At the scalar-relativistic ωB97M-V level, an isolated pair of neutral N and Cl atoms (lowest electronic state found, relative to the separate atoms) (remark: not checked against measurements) shows a pair interaction energy at an interatomic distance of 1.4 Å of -2.099 eV.